With DFT-r2SCAN, we obtain for LuNbB4 (space group P6/mmm, hexagonal) a ⟨V_Bader⟩(Lu) of 12.2 Å3, a ⟨V_Bader⟩(Nb) of 11.6 Å3 and a ⟨V_Bader⟩(B) of 9.0 Å3. With DFT-r2SCAN, we obtain for CaPtIn (space group P-62m) a ⟨V_Bader⟩(Ca) of 13.5 Å3, a ⟨V_Bader⟩(Pt) of 30.6 Å3 and a ⟨V_Bader⟩(In) of 22.7 Å3. Calculations on Fe2Ni5Rh (space group Pbam, orthorhombic) with DFT-r2SCAN yield a ⟨V_Bader⟩(Fe) of 10.1 Å3, a ⟨V_Bader⟩(Ni) of 11.1 Å3 and a ⟨V_Bader⟩(Rh) of 15.0 Å3. With DFT-r2SCAN, we obtain for KLi2TlF6 (space group R3, rhombohedral) a ⟨V_Bader⟩(K) of 17.3 Å3, a ⟨V_Bader⟩(Li) of 3.1 Å3, a ⟨V_Bader⟩(Tl) of 15.9 Å3 and a ⟨V_Bader⟩(F) of 14.6 Å3. Calculations on SrSiS3 (space group P21/c) with r²SCAN+rVV10 yield a ⟨V_Bader⟩(Sr) of 20.0 Å3, a ⟨V_Bader⟩(Si) of 5.8 Å3 and a ⟨V_Bader⟩(S) of 35.1 Å3. With DFT-r2SCAN, we obtain for Gd3Ni2Hg2 (space group Cmmm, orthorhombic) a ⟨V_Bader⟩(Gd) of 18.8 Å3, a ⟨V_Bader⟩(Ni) of 17.5 Å3 and a ⟨V_Bader⟩(Hg) of 31.5 Å3. With r²SCAN+U, we obtain for MgNi2O4 (space group I41/a) a ⟨V_Bader⟩(Mg) of 5.2 Å3, a ⟨V_Bader⟩(Ni) of 7.5 Å3 and a ⟨V_Bader⟩(O) of 12.3 Å3. With DFT-r2SCAN, we obtain for Y2Sc3Sn2 (space group C2/m, monoclinic) a ⟨V_Bader⟩(Y) of 21.0 Å3, a ⟨V_Bader⟩(Sc) of 20.0 Å3 and a ⟨V_Bader⟩(Sn) of 42.8 Å3. Calculations on Cs3Cu3Ta2S8 (space group C2, monoclinic) with r²SCAN+rVV10 yield a ⟨V_Bader⟩(Cs) of 37.4 Å3, a ⟨V_Bader⟩(Cu) of 13.9 Å3, a ⟨V_Bader⟩(Ta) of 13.9 Å3 and a ⟨V_Bader⟩(S) of 31.2 Å3. Calculations on BaCaAuBi (space group F-43m, cubic) with r²SCAN+rVV10 yield a ⟨V_Bader⟩(Ba) of 26.6 Å3, a ⟨V_Bader⟩(Ca) of 16.2 Å3, a ⟨V_Bader⟩(Au) of 36.7 Å3 and a ⟨V_Bader⟩(Bi) of 45.7 Å3. With DFT-r2SCAN, we obtain for NbCoRuGa (space group F-43m) a ⟨V_Bader⟩(Nb) of 12.9 Å3, a ⟨V_Bader⟩(Co) of 12.6 Å3, a ⟨V_Bader⟩(Ru) of 17.9 Å3 and a ⟨V_Bader⟩(Ga) of 12.7 Å3. With DFT-r2SCAN, we obtain for YSc3Mg12 (space group P4/mmm, tetragonal) a ⟨V_Bader⟩(Y) of 23.0 Å3, a ⟨V_Bader⟩(Sc) of 18.8 Å3 and a ⟨V_Bader⟩(Mg) of 24.8 Å3. Calculations on stannite-type Cu2ZnSnSe4 with DFT-r2SCAN yield a ⟨V_Bader⟩(Cu) of 15.3 Å3, a ⟨V_Bader⟩(Zn) of 15.0 Å3, a ⟨V_Bader⟩(Sn) of 21.9 Å3 and a ⟨V_Bader⟩(Se) of 29.3 Å3. Calculations on MgIn12Sn3 (space group P4/mmm, tetragonal) with DFT-r2SCAN yield a ⟨V_Bader⟩(Mg) of 8.9 Å3, a ⟨V_Bader⟩(In) of 26.8 Å3 and a ⟨V_Bader⟩(Sn) of 28.7 Å3. Calculations on La3Al3Sn2 (space group Cmcm, orthorhombic) with DFT-r2SCAN yield a ⟨V_Bader⟩(La) of 26.1 Å3, a ⟨V_Bader⟩(Al) of 22.3 Å3 and a ⟨V_Bader⟩(Sn) of 38.2 Å3. Calculations on C20H36Sn2 (space group P-1, triclinic) with r²SCAN+rVV10 yield a ⟨V_Bader⟩(Sn) of 18.1 Å3, a ⟨V_Bader⟩(C) of 10.8 Å3 and a ⟨V_Bader⟩(H) of 7.0 Å3. With DFT-r2SCAN, we obtain for monazite-type LaAsO4 a ⟨V_Bader⟩(La) of 17.9 Å3, a ⟨V_Bader⟩(As) of 7.6 Å3 and a ⟨V_Bader⟩(O) of 14.5 Å3. Calculations on MgNi4Zn (space group F-43m) with DFT-r2SCAN yield a ⟨V_Bader⟩(Mg) of 5.3 Å3, a ⟨V_Bader⟩(Ni) of 13.6 Å3 and a ⟨V_Bader⟩(Zn) of 13.6 Å3. Calculations on SrTb2Se4 (space group Pnma, orthorhombic) with r²SCAN+rVV10 yield a ⟨V_Bader⟩(Sr) of 19.6 Å3, a ⟨V_Bader⟩(Tb) of 16.9 Å3 and a ⟨V_Bader⟩(Se) of 35.0 Å3. Calculations on Ca(PF6)F (space group P-1, triclinic) with DFT-r2SCAN yield a ⟨V_Bader⟩(Ca) of 12.0 Å3, a ⟨V_Bader⟩(P) of 2.1 Å3 and a ⟨V_Bader⟩(F) of 13.1 Å3. With r²SCAN+rVV10, we obtain for Ag3NbTe4 (space group P-43m, cubic) a ⟨V_Bader⟩(Ag) of 23.6 Å3, a ⟨V_Bader⟩(Nb) of 17.0 Å3 and a ⟨V_Bader⟩(Te) of 41.6 Å3. With DFT-r2SCAN, we obtain for Zr2CoPd (space group C2/m, monoclinic) a ⟨V_Bader⟩(Zr) of 14.6 Å3, a ⟨V_Bader⟩(Co) of 18.5 Å3 and a ⟨V_Bader⟩(Pd) of 22.7 Å3. With DFT-r2SCAN, we obtain for EuCu2Si2 (space group I4/mmm) a ⟨V_Bader⟩(Eu) of 17.8 Å3, a ⟨V_Bader⟩(Cu) of 14.3 Å3 and a ⟨V_Bader⟩(Si) of 17.8 Å3. Calculations on Na2CaCeBr8 (space group P2/m) with r²SCAN+rVV10 yield a ⟨V_Bader⟩(Na) of 9.6 Å3, a ⟨V_Bader⟩(Ca) of 14.0 Å3, a ⟨V_Bader⟩(Ce) of 18.8 Å3 and a ⟨V_Bader⟩(Br) of 41.5 Å3. Calculations on Pt2MnSi (space group Cmcm, orthorhombic) with DFT-r2SCAN yield a ⟨V_Bader⟩(Pt) of 19.8 Å3, a ⟨V_Bader⟩(Mn) of 10.8 Å3 and a ⟨V_Bader⟩(Si) of 9.2 Å3. Calculations on La2CoPdO6 (space group P21/c, monoclinic) with r²SCAN+U yield a ⟨V_Bader⟩(La) of 17.5 Å3, a ⟨V_Bader⟩(Co) of 8.4 Å3, a ⟨V_Bader⟩(Pd) of 10.8 Å3 and a ⟨V_Bader⟩(O) of 11.7 Å3. Calculations on EuB3O6 (space group C2/c) with DFT-r2SCAN yield a ⟨V_Bader⟩(Eu) of 14.7 Å3, a ⟨V_Bader⟩(B) of 1.4 Å3 and a ⟨V_Bader⟩(O) of 13.6 Å3. With DFT-r2SCAN, we obtain for CaMg3Pt (space group P21/m, monoclinic) a ⟨V_Bader⟩(Ca) of 15.0 Å3, a ⟨V_Bader⟩(Mg) of 17.4 Å3 and a ⟨V_Bader⟩(Pt) of 47.8 Å3. With DFT-r2SCAN, we obtain for Cu3Se2S (space group Cc) a ⟨V_Bader⟩(Cu) of 13.6 Å3, a ⟨V_Bader⟩(Se) of 25.8 Å3 and a ⟨V_Bader⟩(S) of 22.5 Å3. Calculations on La4PdPtI2 (space group P2/m, monoclinic) with r²SCAN+rVV10 yield a ⟨V_Bader⟩(La) of 25.3 Å3, a ⟨V_Bader⟩(Pd) of 34.3 Å3, a ⟨V_Bader⟩(Pt) of 36.3 Å3 and a ⟨V_Bader⟩(I) of 44.7 Å3. With DFT-r2SCAN, we obtain for FePd6Ag (space group P4/mmm, tetragonal) a ⟨V_Bader⟩(Fe) of 10.6 Å3, a ⟨V_Bader⟩(Pd) of 15.6 Å3 and a ⟨V_Bader⟩(Ag) of 15.1 Å3. Calculations on Y2FeNi3Ge4 (space group P-4m2) with DFT-r2SCAN yield a ⟨V_Bader⟩(Y) of 15.0 Å3, a ⟨V_Bader⟩(Fe) of 13.7 Å3, a ⟨V_Bader⟩(Ni) of 14.7 Å3 and a ⟨V_Bader⟩(Ge) of 18.0 Å3.